{"formula": "InGaZnO4", "sg": "P2/m", "case": "vacancy of O next to a vacancy of Zn, Ga and Zn ordered in rows, charge +1, spin 1/2, on the O site with 2 Ga and 2 Zn at a mean 1.99 Å, about C1 symmetry, nucleus: Zn with 4 O at 1.96 to 2.03 Å, 4.41 Å from the atom with the most spin", "xc": "r2SCAN on HSE06 geometries", "remark": "the isotropic part lacks core polarization", "isotropic part of the zinc-67 hyperfine coupling [MHz]": -5.00, "Zn-67 anisotropic HFCC A_dip (A∥ = A_iso + 2A_dip) [MHz]": 0.86}
{"formula": "zincite (ZnO)", "case": "V_Zn–Si_Zn complex, charge +1, spin 1/2, about C1 symmetry, nucleus: Zn with 4 O at 1.97 to 1.98 Å, 3.56 Å from the atom with the most spin", "xc": "PBEsol on HSE06 geometries", "remark": "the isotropic part lacks core polarization", "isotropic part of the zinc-67 hyperfine coupling [MHz]": -3.53, "Zn-67 anisotropic HFCC A_dip (A∥ = A_iso + 2A_dip) [MHz]": -0.56}